{"compound": "amorphous GeO2", "system": "reaction Ge-O + NH3 → Ge-NH2 + H-O of one molecule with one Ge-O bond, lowest found in a search over such bonds", "method": "rev-vdW-DF2 on r2SCAN+rVV10 geometries", "remark": "the same calculation in r2SCAN+rVV10 missed its lab check on reaction energies; a learned potential made the glass", "reaction energy relative to the gas-phase molecule and the pristine glass (negative = exothermic) [eV]": -0.78}
{"compound": "clean (110) surface of RuO2", "system": "etch step *Ru + *OH + HCl(g) → *Ru-Cl + H2O(g) (HCl turning OH into H2O; once the site has reacted with 1 HCl), 1.18 nm² slab cell", "method": "r2SCAN+rVV10", "remark": "not checked against measurements; r2SCAN+rVV10's magnetism here may be an artefact", "reaction energy ΔE = E(separated products) − E(separated reactants) [eV]": 0.91, "reaction energy ΔE = E(separated products) − E(separated reactants), best site found [eV]": -0.17, "ΔE_rxn (separated reactants → adsorbed products, before desorption) [eV]": -1.57}
{"compound": "surface reaction CH2OH(a) → CH2(a) + OH(a) on ZrSi2(021) terminated by Si (cell with c < a < b)", "method": "rev-vdW-DF2", "remark": "not checked against measurements", "ΔE_r (each adsorbed species calculated separately) [eV]": -1.25}
{"compound": "elementary step SiF* + H* -> HF* + Si* on the Si-terminated HfSi(210) surface (axes b < c < a)", "method": "rev-vdW-DF2", "remark": "not checked against measurements", "ΔE_r (each adsorbed species calculated separately) [eV]": 0.75}
{"compound": "GaN(10-10), with one NH2 on each top Ga and one H on each top N", "system": "reaction N-GaMe2* + N → N-GaMe(CH2)* + NH (hydrogen abstraction by a radical; following N-H* + GaMe3 → N-GaMe2* + CH4; the grafted Ga is bonded to one N and one NH2 of the surface), 0.99 nm² cell", "method": "RPBE//r2SCAN+rVV10", "remark": "not checked against measurements", "reaction energy after byproduct desorption, relative to the separated reactants [eV]": 0.60, "energy of the adsorbed products relative to the separated reactants, prior to desorption [eV]": 0.60, "ΔE for desorption of the volatile product [eV]": 0.00}
{"compound": "N atom transfer from adsorbed CH3N to the Al-terminated Ni2Al3(10-11) surface, leaving CH3*", "method": "RPBE//rev-vdW-DF2", "remark": "not checked against measurements", "ΔE_r (each adsorbed species calculated separately) [eV]": -1.16}
{"compound": "the reaction BH3* → BH2* + H* on Mo(321) precovered with 10.8 F per nm²", "system": "1.11 nm² cell", "method": "RPBE//rev-vdW-DF2", "remark": "not checked against measurements; the layer rearranges into a higher form than its reference, and a lower one may exist", "ΔE_r (each adsorbed species calculated separately) [eV]": -0.08}
{"compound": "amorphous La2Hf2O7", "system": "reaction La-O + HF → La-F + H-O of one molecule with one La-O bond, lowest found in a search over such bonds", "method": "rev-vdW-DF2 on r2SCAN+rVV10 geometries", "remark": "the same calculation in r2SCAN+rVV10 missed its lab check on reaction energies; a learned potential made the glass; the search is unsure in glasses with a metal", "reaction energy relative to the gas-phase molecule and the pristine glass (negative = exothermic) [eV]": -1.93}
{"compound": "surface step TiBr2* + H* → TiBr* + HBr* on the Si/Ti-terminated (131) surface of C54 TiSi2, indexed with a < b < c", "method": "rev-vdW-DF2", "remark": "this method puts whole depositions too far uphill", "ΔE_r (each adsorbed species calculated separately) [eV]": 2.42}
{"compound": "surface-fluorinated monoclinic ZrO2(-111) (F coverage: 18.0 atoms/nm²)", "system": "ligand transfer F* + AlCl(CH3)2 → Cl* + AlF(CH3)2, which hands Cl to a top Zr atom (originally bonded to 5 F and 3 O; already with 2 Cl in place of as many F), 1.33 nm² slab cell", "method": "r2SCAN+rVV10", "remark": "not checked against measurements; the ligand ends on another atom; the starting surface has a lower form; the surface is metastable, as it has a lower form", "reaction energy from the most stable bound state found to the separated products [eV]": 1.98}
{"compound": "Si0.5Ge0.5(100)-(2×1), with one Cl on each dimer atom", "system": "etch step H(g) → H (on its neighbour Si), with the surface's Ge-Si parted (the first reaction of H• near the Ge-Si dimer bond of (*Si)2(*SiCl)GeCl), near the site: one Si atom starts bonded to Cl at 2.04, Ge at 2.38, Ge at 2.39, Ge at 2.46 Å, 1.22 nm² cell", "method": "rev-vdW-DF2//r2SCAN+rVV10", "remark": "not checked against measurements; its electronic state is in doubt; one random arrangement of the alloy", "energy of reaction, separated reactants to product [eV]": -1.30}
{"compound": "step SiH2I2* → SiHI2* + H* on Cp-precovered CoSi(100) (Co/Si termination, 1.9 Cp nm⁻²)", "system": "slab cell with a surface area of 1.56 nm²", "method": "rev-vdW-DF2", "remark": "not checked against measurements; it may split as it lands", "ΔE_r (each adsorbed species calculated separately) [eV]": -0.04}
{"compound": "Si(100)-(2×1):H with one H per dimer atom", "system": "etch step (*Si)2(*SiH)Si• + Cl2(g) → (*Si)2(*SiH)SiCl + Cl(g) (the dangling bond taking Cl from Cl2), A_cell = 1.18 nm²", "method": "HSE06-D3(BJ)//r2SCAN+rVV10", "remark": "not checked against measurements; other bonds change too; without the halogen atom's spin-orbit coupling", "reaction energy ΔE_r (free reactants → free products) [eV]": -1.65, "ΔE (separated reactants → adsorbed products) [eV]": -3.55}
{"compound": "amorphous TiO2", "system": "reaction Ti-O + H2S → Ti-SH + H-O of one molecule with one Ti-O bond, mean over 3 typical bonds", "method": "PBE0-D3(BJ) on r2SCAN+rVV10 geometries", "remark": "the same calculation in r2SCAN+rVV10 missed its lab check on reaction energies; a learned potential made the glass; the search is unsure in glasses with a metal; many such bonds gave no path; at some sites the attacked bond doesn't fully break; at some sites it includes a lasting rearrangement of the glass", "reaction energy relative to the gas-phase molecule and the pristine glass (negative = exothermic) [eV]": 1.74}
{"compound": "the reaction AlCpI2* → AlI2* + (Cp)* on Al-terminated D023-ZrAl3(110)", "method": "RPBE//rev-vdW-DF2", "remark": "this method puts whole depositions too far uphill", "ΔE_r (each adsorbed species calculated separately) [eV]": -0.32}
{"compound": "amorphous SiO2 (densified)", "system": "reaction Si-O + H2 → Si-H + H-O of one molecule with one Si-O bond, for one representative 1.63 Å Si–O bond, attacked Si coordinated by 4 O, leaving O by 2 Si, Si–O–Si angle 131°", "method": "r2SCAN+rVV10", "remark": "this method missed its lab check on reaction energies; the glass is a bond-switching model", "reaction energy relative to the gas-phase molecule and the pristine glass (negative = exothermic) [eV]": 1.77}
{"compound": "4H-SiC(000-1) slab whose top-layer C atoms are each capped with a single F", "system": "etch step (*Si)3CF + HF(g) → (*Si)2CHF + *SiF (HF breaking the C-Si back bond), A_cell = 0.98 nm²", "method": "r2SCAN+rVV10", "remark": "not checked against measurements; on the hexagonally stacked one of this polytype's two terraces; other bonds change too", "relative energy of the product (separated reactants = 0) [eV]": 2.09}
{"compound": "the reaction AlH(CH3)2Cl* + Cu* → AlH(CH3)Cl* + Cu(CH3)* on Al/Cu-terminated θ-CuAl2(101)", "method": "r2SCAN+rVV10//rev-vdW-DF2", "remark": "this method puts whole depositions too far uphill; a bond is so stretched that an adsorbate may be little more than its pieces", "ΔE_r (each adsorbed species calculated separately) [eV]": 0.29}
{"compound": "organosilicate glass (SiCOH) with one methyl group to three Si (modelled as Si30C10O55H30)", "system": "reaction Si-CH3 + H2S → Si-SH + CH4 of one molecule with one Si-CH3 bond, mean over 3 typical bonds", "method": "r2SCAN on r2SCAN+rVV10 geometries", "remark": "the same calculation in r2SCAN+rVV10 missed its lab check on reaction energies; the glass is a bond-switching model", "energy of reaction (referenced to the free gas and pristine glass, with the byproduct desorbed to the gas phase, negative when favorable) [eV]": -0.58}
{"compound": "clean (110) surface of InP", "system": "etch step ClF3(g) → ClF2 (on 2 In) + F (on 1 P) (ClF3 breaking its Cl-F bond), 1.47 nm² slab cell", "method": "r2SCAN+rVV10", "remark": "not checked against measurements", "energy of reaction, separated reactants to product [eV]": -4.86}
{"compound": "Al(CH3CH(CH2)CH3)(Me-amd) dissociation to Al(CH3CH(CH2)CH3) + Me-amd on RuAl(110) (Al/Ru-terminated, all species adsorbed)", "system": "Me-amd: N,N'-dimethylacetamidinate", "method": "rev-vdW-DF2", "remark": "this method puts whole depositions too far uphill", "ΔE_r (each adsorbed species calculated separately) [eV]": 0.08}
{"compound": "HfF4(100)", "system": "ligand transfer F* + AlCl(CH3)2 → CH3* + AlFCl(CH3), which hands CH3 to a top Hf atom (originally bonded to 6 F; already with 2 CH3 in place of as many F), 1.52 nm² cell", "method": "r2SCAN+rVV10", "remark": "not checked against measurements; other bonds change too", "ΔE_rxn (separated reactants → adsorbed products, before desorption) [eV]": -0.70}
{"compound": "SiH2SiH2* dissociation to 2 SiH2* on the Si/Ti termination of Ti5Si3(0001)", "method": "rev-vdW-DF2", "remark": "not checked against measurements; the program warned about an electronic state", "ΔE_r (each adsorbed species calculated separately) [eV]": -0.59}
{"compound": "the reaction cyclo[CH(O)CHCHCHCH]* → (Cp)* + O* on Rh(100)", "method": "RPBE//rev-vdW-DF2", "remark": "not checked against measurements", "ΔE_r (each adsorbed species calculated separately) [eV]": -0.74}